DFT results

With r2SCAN on HSE06 geometries, we obtain for Ni incorporated on the Hf sublattice in m-HfO₂ (charge -2, spin 1, about C1 symmetry, nucleus: Hf with 7 O at 1.97 to 2.28 Å, 3.78 Å from the atom with the most spin) (remark: hardly checked against measurements for such a metal; the isotropic part lacks core polarization) an A_iso(¹⁷⁷Hf) of 7.20 MHz and a dipolar ¹⁷⁷Hf hyperfine coupling constant T (A∥ = a_iso + 2T) of 0.39 MHz.